Within r2SCAN, BaGaB4O8(OH)·H2O [P-1] is found to have a single-crystal elastic constant C44 of 29.2 GPa, a single-crystal elastic constant C55 of 8.2 GPa, a single-crystal elastic constant C66 of 29.3 GPa, a single-crystal elastic constant C14 of -6.3 GPa, a single-crystal elastic constant C15 of -0.5 GPa and a single-crystal elastic constant C16 of -1.0 GPa.